HSE06 hybrid DFT predicts that interstitial O near the interfaces of SiO₂ on 4H-SiC(0001) and (000-1) (SiO₂/4H-SiC interface 1 (Si face, (0001)), 7.2 Å into the 4H-SiC, bonded to 1 C and 2 Si for q = +2, to 4 Si for q = -2) (remark: one site in one model; one charge is only metastable; this method missed its lab check) has a transition level above valence band of 4H-SiC (0/-1) of 4.14 eV, a transition level below conduction band of 4H-SiC (0/-1) of -1.00 eV, a transition level above valence band of amorphous SiO2 (0/-1) of 6.20 eV and a transition level below conduction band of amorphous SiO2 (0/-1) of 1.27 eV.